DFT results

According to PBEsol, Sc6TeO12 (No. 148) has an E_onset (α = 10 μm⁻¹) of 4.663 eV, an optical reflectivity at a wavelength of 589 nm of 15.42 %, a refractive index n (λ = 589 nm) of 2.293, an extinction coefficient κ (λ = 589 nm) of 0.000 and a refractive index n (λ = 193 nm) of 2.575. According to SevenNet-l3i5 (machine-learned potential), Hf2ZnO (Cmcm) (remark: doubtful: it relaxed to a cell whose proportions differ from the given one's by over 8%) has a Hill-averaged shear modulus G_H of 39.66 GPa, an E_Hill of 107.5 GPa, a Voigt-Reuss-Hill Poisson ratio ν_VRH of 0.355, a polycrystalline longitudinal elastic wave velocity v_l of 3.858 km/s, a polycrystalline transverse sound velocity of 1.829 km/s and a Debye temperature from elastic constants of 246.5 K.